Task: estimate the DFT-r2SCAN result for rhombohedral F6 Si1 Sr1 (R-3m, #166).
Answer: electron eff. mass (ab plane) 0.52 mₑ and electron effective mass along c 0.52 mₑ

Q: What does DFT-r2SCAN give for K3YF6 (P21/c)?
A: The electron effective mass perpendicular to the ab plane is 0.58 mₑ, the effective electron mass in the a direction is 0.59 mₑ and the electron effective mass me* along the b direction is 0.60 mₑ.

Task: estimate the DFT-r2SCAN result for monoclinic Cl1 F2 Na1 Sn1 (P21/m, #11).
Answer: electron effective mass me* along the b direction 0.54 mₑ, me* (22° from [10−1]) 0.80 mₑ and me* (8° from [101]) 2.6 mₑ

Task: estimate the DFT-r2SCAN result for RuOF3 (P212121).
Answer: electron effective mass along c 6.1 mₑ, electron effective mass me* along the b direction 11 mₑ and effective electron mass in the a direction 13 mₑ

Q: What does DFT-r2SCAN give for orthorhombic Ba1 O4 Rh2 (Pmmn, #59)?
A: The electron effective mass me* along the b direction is 1.2 mₑ, the electron effective mass along c is 1.2 mₑ and the effective electron mass in the a direction is 1.5 mₑ.

Task: estimate the r²SCAN+U+rVV10 result for tetragonal Cl5 F1 Rb2 V1 (I4mm, #107).
Answer: electron eff. mass (ab plane) 7.8 mₑ and electron effective mass along c 4.4 mₑ

Q: What does DFT-r2SCAN give for CsOs(PO4)2 (P-3)?
A: The electron eff. mass (ab plane) is 2.2 mₑ.

Q: What does DFT-r2SCAN give for K2AcPuO6 (P21/c)?
A: The CB effective mass me* at 21° from the a* direction is 16 mₑ, the electron effective mass me* along the b direction is 17 mₑ and the [10−1]-direction electron mass is 36 mₑ.

Task: estimate the r²SCAN+rVV10 result for monoclinic Au2 Na1 P2 Rb3 (Pm, #6).
Answer: electron effective mass me* along the b direction 0.17 mₑ, me* (3° from [10−1]) 0.63 mₑ and me* (2° from [101]) 0.83 mₑ

Q: What does r²SCAN+U give for monoclinic As2 Fe1 Mg1 O7 (P21/c, #14)?
A: The electron effective mass in a direction tilted 12 degrees from the perpendicular to the ab plane is 0.41 mₑ, the electron effective mass at 12° from the a axis is 0.43 mₑ and the electron effective mass me* along the b direction is 0.47 mₑ.

Q: What does r²SCAN+rVV10 give for monoclinic Cl4 I2 Re1 Tl2 (C2/m, #12)?
A: The electron effective mass along c is 4.2 mₑ, the electron effective mass me* along the b direction is 5.3 mₑ and the electron effective mass perpendicular to the bc plane is 13 mₑ.

Task: estimate the r²SCAN+rVV10 result for tetragonal Ba1 F12 P2 (P-4m2, #115).
Answer: electron eff. mass (ab plane) 0.67 mₑ and electron effective mass along c 0.61 mₑ

Q: What does r²SCAN+U give for triclinic F9 O3 V4 (P1, #1)?
A: The electron effective mass at 2° from the a axis is 4.0 mₑ.

Task: estimate the r²SCAN+rVV10 result for Rb4Nd3SmSe8 (R-3m).
Answer: electron eff. mass (ab plane) 0.51 mₑ and electron effective mass along c 0.74 mₑ

Task: estimate the r²SCAN+U+rVV10 result for monoclinic Mn1 O4 W1 (C2/c, #15).
Answer: electron effective mass at 14° from the a axis 1.1 mₑ, electron effective mass me* along the b direction 1.9 mₑ and electron effective mass in a direction tilted 14 degrees from the perpendicular to the ab plane 2.3 mₑ

Q: What does DFT-r2SCAN give for hexagonal Fe2 H9 Rb3 (P63/mmc, #194)?
A: The electron effective mass along c is 39 mₑ.